First-principles data

crystal & space group & case & theory & remark & result & observed \\
\hline
tantalum niobium germanide (Ta$_2$NbGe$_6$) & #21 & - & rSCAN & doubtful: it includes the strain energy of another functional's geometry & mixing energy relative to TaGe$_2$ and NbGe$_2$ in the P6222 structure -1.184 meV/atom & - \\
Ru2PAs & Pmn21 & (100) surface, 6.4 Å film & DFT-PBEsol & - & density of states N(E) averaged over approximately E$_F$ ± 0.2 eV 0.844 states/eV per atom & - \\
ordered Cs$_{0.5}$Rb$_{0.5}$I & - & thin film exposing the (11$\bar{2}$0) face, about 11 Å thick ({110} on the underlying cubic axes) & DFT (r2SCAN) & - & valence band maximum below the vacuum level 5.5 eV & - \\
CsCl-type AlFe & - & (110) facet, 8.2 Å film & MACE-MPA-0 (machine-learned potential) & - & surface energy per unit area 1.7 J/m2 & - \\
Ge$_2$P$_2$Te & #164 & - & PBE+D3(BJ) & - & elastic modulus C$_{33}$ 87.80 GPa; elastic modulus C$_{44}$ 3.35 GPa & - \\
AsB$_6$Ga & #5 & neutral B monovacancy (V$_\text{B}$) (site 11 of 12), 32-atom cell & DFT (r2SCAN) & - & density of states N(E) averaged over approximately E$_F$ ± 0.4 eV 0.110 states/eV per atom & - \\
KS$_2$Sb & #15 & (001) facet, 11.7 Å film & LAK & - & conduction band minimum below the vacuum level 3.1 eV & - \\
BiSbSeTe$_2$ & #12 & - & PET-OMat-S+D3(BJ) (machine-learned potential) & - & Hill shear modulus 15.36 GPa; E$_{VRH}$ 39.27 GPa & - \\
tantalum nitride (TaN) & - & thin film exposing the (11$\bar{2}$0) face, about 7 Å thick, with W for the outermost Ta & DFT-PBEsol & - & work function φ 4.8 eV & - \\
CdGeH$_2$O$_4$ & #6 & neutral Cd monovacancy (V$_\text{Cd}$), 32-atom cell, from the pure elements & AM05 & doubtful: it includes the strain energy of another functional's geometry & formation enthalpy 4.4 eV & - \\
β-N$_4$Si$_3$ & - & (0001) facet, 5.9 Å film & DFT (LDA) & doubtful: it includes the strain energy of another functional's geometry & surface energy per unit area 2.9 J/m2 & N4Si3 (phase not stated): mean surface energy = 1.8 J/m² (clean powder surface) \\
TiS2 & I41/amd & Nb substituting for Ti, 1 in 8 & DFT-PBEsol & - & ΔE$_{sub}$ 0.8 eV & - \\